First-principles data

[SevenNet-l3i5 (machine-learned potential)] ScGaAl2N4 [Cm]: volume = 11.8 Å3/atom
[r²SCAN] C12H10AgN12 [P-1] (remark: doubtful: it includes the strain energy of another functional's geometry): ΔE_f = 0.09 eV/atom
[HSE06] ordered Rb0.5Na0.5PbBi [P3m1], with the lattice vectors of RbNaPb2Sb2 (remark: doubtful: the gap is so narrow that the bands may be crossed or inverted): calculated minimum vertical band gap = 0.478 eV
[HSE06] EuFCl [P4/nmm], under uniaxial strain of -1% in the [001] direction: net spin moment = 2.33 Bohr magnetons per atom